| crystal | case | theory | remark | ΔEB(O 1s, initial state) with respect to the pristine-film O average [eV] | O 1s BE shift (initial state only, same atom, defective minus pristine) [eV] |
|---|---|---|---|---|---|
| amorphous multicomponent oxide with In, Ga and Zn cations in a mole ratio of 1:4:1 | O atom (bonded to 1 In and 2 Ga; to 1 In and 3 Ga without the defect; 2.86 Å from the defect) at an O vacancy holding one H (charge +1; as H on metal; the missing O was bonded to 1 In, 1 Ga and 1 Zn; nearest metals Ga at 1.9 Å, In at 2.2 Å, Zn at 2.2 Å, Ga at 3.4 Å and Ga at 3.6 Å) | r2SCAN | not checked against measurements; a learned potential made the glass; without the cell's charged background, about 0.2 eV higher per unit of positive charge; with the core hole its sign may differ | 0.50 | 0.31 |
| amorphous multicomponent oxide with In, Ga and Zn cations in a mole ratio of 2:3:1 | O atom (bonded to 1 In and 2 Ga; to 2 In and 1 Ga without the defect; 3.00 Å from the defect) at an O vacancy holding two H (charge 0; as two H on metals; the missing O was bonded to 1 In, 2 Ga and 1 Zn; nearest metals Ga at 2.0 Å, Ga at 2.2 Å, In at 2.3 Å, Zn at 2.8 Å and Ga at 3.4 Å) | r2SCAN | not checked against measurements; a learned potential made the glass; with the core hole its sign may differ | -0.08 | 0.42 |